## diamond cubic Si (Fd-3m), Au on Si's site next to Bi on Si's site, charge +1, spin 3/2, about C3v symmetry, nucleus: Si with 4 Si at 2.34 to 2.36 Å, 6.4 Å from the atom with the most spin, mean of 3 alike
r2SCAN on HSE06 geometries results
remark: the ground state is unsure
atomic spin population (Voronoi partitioning): 0.028 electrons

## hydroxyl-terminated α-Al2O3(0001) (15.3 μ-OH/nm²), band of the bend of CH bonded to two C and Ru (mixed with the C-C stretch of CH bonded to two C and Ru; the 3rd highest in wavenumber of 5 such; 2 modes per cell) at the reacting site after the step O-H* + RuCp2 → O-Ru(C5H5)* + CpH, supercell cross-section 1.4 nm²
rev-vdW-DF2 results
remark: not checked against measurements; the product may have lower forms
infrared band strength per cell for out-of-plane polarisation: 0.3 km/mol

## boron interstitial embedded in the layer of an unsupported 1T-SnS2 monolayer
rev-vdW-DF2 results
remark: a further charge may be stable
stable charge state at midgap Fermi level: 1 e

## argutite (germanium dioxide), N_O–Ga_Ge complex, charge +4, C1 symmetry, further mode above the host's phonon bands: the 2nd highest of 3, largest on an O with 1 Ga and 2 Ge as neighbours
DFT (r2SCAN) results
harmonic frequency ω: 898 cm^-1

## third transition state in the aqueous cleavage of the Si-H bond of Si(SiH3)3-H (a cluster model of silicon) by OH⁻, 2 further explicit waters, etchant at 1 mol/L, associative path; at this point: H transfer
B3LYP-D4/C-PCM results
Si–H(leaving group) distance: 3.363 Å
abs(ν_imag): 1061 cm^-1

## anatase-type TiO2 with Ti-site co-doping by 1 Dy and 1 Ta per 16 formula units, lowest-energy config. found, stress σ = 0
DFT (PBEsol) results
remark: the same calculation in r2SCAN+rVV10 missed its lab check; the rutile cell can't hold a distortion that may lower it; these methods wrongly put other TiO2 phases below rutile
total-energy difference (this phase minus rutile): -52.2 meV per formula unit

## CH3 adsorbed on Al-terminated D023-ZrAl3(110)
rev-vdW-DF2 results
remark: this method missed its lab check on binding energies
ΔG_ads (harmonic approximation, 200 °C, 10 Pa): -1.03 eV
ΔG_ads (harmonic approximation, 300 °C, 10 Pa): -0.81 eV
ΔG_ads (harmonic approximation, 400 °C, 10 Pa): -0.59 eV

## 4H-silicon carbide, Sc_C, 4H, Sc displaced from the h C lattice site, +3 charge state, 2 unpaired electrons, looks like an interstitial adjacent to a vacancy
DFT (r2SCAN) results
length of each of the 2 shortest Sc–C contacts, counting neighbors of Sc and of its unrelaxed position: 2.18 Å
spring constant for stretching between scandium and each of the 2 closest carbon atoms adjacent to it or to its initial position: 7.8 eV/Å²
shortest Sc–Si distance among the neighbors of Sc and of its initial site: 2.32 Å
Sc–Si stretching force constant for the nearest Si among the neighbors of Sc and of its initial site: 13.7 eV/Å²
d(Sc–Si) for the 2nd–3rd closest Si neighboring Sc or its starting site: 2.43 Å
Sc–Si stretching force constant for the 2nd to 3rd nearest Si atoms among the neighbors of Sc and of its initial site: 10.5 eV/Å²

## monoclinic zirconia (P21/c, monoclinic), As_O, O site type: 3 × Zr at mean 2.09 Å, spin polarization 1 μB at q = +2 and 0 μB at q = +1
DFT (r2SCAN) results
remark: it has rearranged away from the named sites; one charge is never the lowest (negative U); other motions may carry the capture; the host also self-traps holes; such barriers missed their lab check, and real ones can be far lower
Eb (Marcus), hole capture, q = +1: 0.38 eV

## zircon-type hafnium silicate, Fe_Hf, charge -1, spin 5/2, about D2d symmetry, nucleus: O with 1 Si at 1.63 Å and 2 Hf at 2.12 to 2.27 Å, 4.49 Å from the atom with the most spin, mean of 4 alike
r2SCAN on HSE06 geometries results
remark: in a test radical the isotropic part was over 25% off the all-electron value
a_iso(¹⁷O): -0.57 MHz
anisotropic part b of the ¹⁷O hyperfine interaction (A∥ = a_iso + 2b): -0.28 MHz

## α-quartz SiO2 (P3221), Mg on Si's site next to interstitial Na, charge 0, spin 1/2, about C1 symmetry, nucleus: Si with 4 O at 1.60 to 1.62 Å, 3.47 Å from the atom with the most spin
hybrid DFT (HSE06) results
remark: the isotropic part lacks core polarization
Fermi-contact hyperfine coupling a for silicon-29: 16.2 MHz
²⁹Si anisotropic hyperfine parameter b (with A∥ = a + 2b): -1.03 MHz

## unsupported (001) nanosheet comprising 6 cationic layers of m-ZrO2 (P21/c), 2 × 1 lateral supercell, no passivation, Gd_Zr ×2 and V_O ×1 per 54 Å² cell, dopants in the outermost cation plane
PBEsol on r2SCAN+rVV10 geometries results
remark: not checked against measurements
energy to dissolve cubic bixbyite Gd2O3 in the host and precipitate monoclinic ZrO2: -0.132 eV per Gd
change in vacuum-level discontinuity on dopant incorporation (surface near the dopants minus remote surface): -1.15 eV

## an extra Ar atom in amorphous Ti35Si22N43, mean over cells, without zero-point energy
DFT (r2SCAN) results
remark: not checked against measurements; a most stable site has a host atom moved to another place, and a lower one may have been missed; a learned potential made the glass
lowest solution energy per atom vs. Ar gas: 2.24 eV

## tetragonal (P42/nmc) Hf0.5Zr0.5O2 with N on 3.12% of the anion sites and compensating vacancies on 1.56% of the O sites, clamped to the polar phase's (111) plane at -2% biaxial strain, in its own lowest orientation, one quasi-random Hf16Zr16O61N2 cell
DFT (r2SCAN) results
remark: not checked against measurements; the tetragonal cell has distorted in this method
calculated band-gap energy (counting any defect levels): 4.21 eV

## clean GaP(110), reaction H2S(g) → SH* + H* (dissociative adsorption; SH goes to the Ga atom and H to the P atom) at two bonded surface atoms (bare Ga and bare P), 1.25 nm² cell
HSE06-D3(BJ)//r2SCAN+rVV10 results
remark: not checked against measurements
pre-reaction adsorption energy (negative = energetically favorable): -1.05 eV
ΔE_rxn (separated reactants → product): -1.34 eV

## reaction Al(iPr-amd)(CH3)2* → Al(iPr-amd)(CH3)* + CH3* on Al-terminated θ-CuAl2(001), iPr-amd: N,N'-diisopropylacetamidinate
harmonic transition-state theory on rev-vdW-DF2 results
remark: this method missed its lab check on barriers; the barrier may be too low, as DFT didn't follow the whole path
log10 of the reactive uptake coefficient per gas-surface collision at T = 300 °C: -2.7

## AlCTa2 (P63/mmc, hexagonal), nickel interstitial migration
RPBE on r2SCAN geometries results
remark: not checked against measurements
in-plane migration barrier, (001) plane: 0.88 eV
upper bound on the barrier to 3D long-range migration, Em: 7.00 eV
dissolution energy of Ni at the rate-limiting saddle point (reference: bulk nickel): 0.94 eV

## clean MgO(100) surface, F atom (bonded to C; F-C 1.32 Å; one of 2 alike) of intact adsorbed hexafluoroacetylacetone (enol), coverage 0.71 × 10¹⁴ cm⁻²
HSE06 ΔSCF on r2SCAN+rVV10 geometries results
remark: not checked against measurements; at best metastable, as a reacted form is lower; a bond of the surface opens
core-level F 1s binding-energy shift (relative to F bonded to C in gaseous Hhfac, F-C 1.35 Å): -1.43 eV

## CH3CH2I* → CH2CH2I* + H* on Ru(0001) already carrying 9.8 × 10¹⁴ CO/cm², cell cross-section 1.02 nm^2
harmonic transition-state theory on RPBE//rev-vdW-DF2 results
remark: only an estimate, as no saddle converged; further bonds break past the saddle; the reactant is unbound in this method, so this means little
base-10 logarithm of the forward reaction rate constant in s⁻¹ at 200 °C: -5.8
base-10 logarithm of the forward reaction rate constant in s⁻¹ at 300 °C: -2.7
base-10 logarithm of the forward reaction rate constant in s⁻¹ at 400 °C: -0.6

## a-Al2O3-coated a-InGaZn4O7, Zn atom (bonded to 4 O at 1.91 to 2.15 Å; 2.1 Å from the defect's centre; 0.1 Å into the amorphous Al2O3 from the interface) at an O vacancy (charge +2; 1.0 Å into the amorphous InGaZn4O7 from the interface) in a stack
PBEsol ΔSCF on HSE06 geometries results
remark: atoms' shifts narrowly missed their lab check; one small model of the interface; includes a wider rearrangement of the stack; includes this model's interface dipole
Zn 2p BE shift (reference: mean peak position inside the amorphous InGaZn4O7, defect absent): 1.16 eV
Zn 2p initial-state shift with respect to the average binding energy in the interior of the amorphous InGaZn4O7 without the defect: 0.88 eV
Zn 2p binding energy shift arising from final-state effects, relative to the average line inside the amorphous InGaZn4O7 in the absence of the defect: 0.28 eV

## gaseous GaH3(AsH3), name: (arsine)trihydridogallium
G0W0@ωB97X-D3(BJ)//ωB97X-D3(BJ) results
binding energy of occupied level 1, counted from the highest, with levels of like energy grouped: 10.5 eV

## Er-substituted polar orthorhombic HfO2 with Er on 6.25% of cation sites and 1.56% of the O sites vacant to compensate it, epitaxially strained to the (001) plane of the polar phase at -2% biaxial strain, in its own lowest-energy orientation, single Hf30Er2O63 SQS
r2SCAN+rVV10 results
remark: not checked against measurements
shortest axis of the pseudocubic unit cell: 4.931 Å
middle pseudocubic lattice parameter: 5.139 Å
longest edge of the pseudocubic cell: 5.266 Å

## bixbyite In2O3 (Ia-3), Mg on In's site next to N on O's site, charge +2, spin 1, on the In site with 6 O at a mean 2.19 Å, about C1 symmetry, nucleus: O with 1 N at 1.26 Å and 1 Mg at 2.16 Å, 1.26 Å from the atom with the most spin
hybrid DFT (HSE06) results
site-projected net spin of p character (PAW sphere): 0.446 electrons

## reaction MoO2(acac)2* + O* → MoO2(CH3C(O)CC(CH3)O)(acac)* + OH* on Mo(110) precovered with 4.6 O per nm², 1.75 nm² cell, acac: acetylacetonate
harmonic transition-state theory on r2SCAN+rVV10//rev-vdW-DF2 results
remark: the same calculation in rev-vdW-DF2 missed its lab check on clean surfaces' barriers; may be too fast, as any rise to the separated fragments isn't counted
base-10 logarithm of the per-site forward rate constant in s⁻¹ at 200 °C and unit coverages: 0.0
base-10 logarithm of the per-site forward rate constant in s⁻¹ at 300 °C and unit coverages: 2.3
base-10 logarithm of the per-site forward rate constant in s⁻¹ at 400 °C and unit coverages: 3.9